DFT results

Task: estimate the r²SCAN result for a neutral missing Na atom in ZnNaSO₄F in C2/c (32-atom supercell).
Answer: calculated widest band gap in the vicinity of the Fermi level 5.381 eV and calculated electronic gap between occupied and empty levels 0.000 eV

Task: estimate the optB88-vdW result for substitutional P on the Se site in a sheet of ordered NiSe₀.₅S₁.₅ (1 in every 6 substituted).
Answer: calculated widest band gap in the vicinity of the Fermi level 0.307 eV and calculated electronic gap between occupied and empty levels 0.000 eV

Q: What does WC give for substitutional Bi on the Sn site in ilmenite SnCdO₃ (1 in every 8 substituted) (remark: doubtful)?
A: The calculated widest band gap in the vicinity of the Fermi level is 0.688 eV.
Measurements on undoped SnCdO3 (ilmenite, R-3) find a band gap of 3.07 eV.

Task: estimate the LDA result for a neutral missing Se atom (5-fold site) in ZrCa₆Se₈ in Fm3̄m (30-atom supercell).
Answer: calculated widest band gap in the vicinity of the Fermi level 1.677 eV and calculated electronic gap between occupied and empty levels 0.000 eV

Task: estimate the r²SCAN result for Mo substituting for W in Sr2CoWO6 in P21/c (1 in 4) (remark: doubtful: the run may have ended in a false, metastable or unconverged electronic or spin state).
Answer: calculated widest band gap in the vicinity of the Fermi level 0.633 eV and calculated electronic gap between occupied and empty levels 0.633 eV

Q: What does HSE06 give for a neutral native Ge interstitial in ordered Sn₀.₅Ge₀.₅O₂ in C2/m (36-atom supercell)?
A: The calculated widest band gap in the vicinity of the Fermi level is 2.814 eV and the calculated electronic gap between occupied and empty levels is 2.814 eV.

Q: What does M08-SO give for HgZn5Se3Te3 in P3m1?
A: The calculated widest band gap in the vicinity of the Fermi level is 2.863 eV and the calculated electronic gap between occupied and empty levels is 2.863 eV.

Q: What does LDA give for Al₂Ga₅Sb₇ in P1?
A: The calculated widest band gap in the vicinity of the Fermi level is 0.280 eV and the calculated electronic gap between occupied and empty levels is 0.280 eV.

Q: What does r²SCAN give for neutral antisite Pd on the Ag sublattice in Ag₂PdF₆ in P3̄1m (27-atom supercell)?
A: The calculated widest band gap in the vicinity of the Fermi level is 0.690 eV and the calculated electronic gap between occupied and empty levels is 0.000 eV.

Task: estimate the PBEsol0 result for ordered Cd₀.₁₂₅Hg₀.₁₂₅Zn₀.₇₅Se in P4̄2m.
Answer: calculated widest band gap in the vicinity of the Fermi level 2.355 eV and calculated electronic gap between occupied and empty levels 2.355 eV

Q: What does r²SCAN give for substitutional Cl on the O site (3-fold site) in MnBaS₂O₈ in R3̄ (1 in every 32 substituted)?
A: The calculated widest band gap in the vicinity of the Fermi level is 2.001 eV.

Q: What does AM05 give for Al₅In₂As₅Sb₂ in Cm?
A: The calculated widest band gap in the vicinity of the Fermi level is 0.407 eV and the calculated electronic gap between occupied and empty levels is 0.407 eV.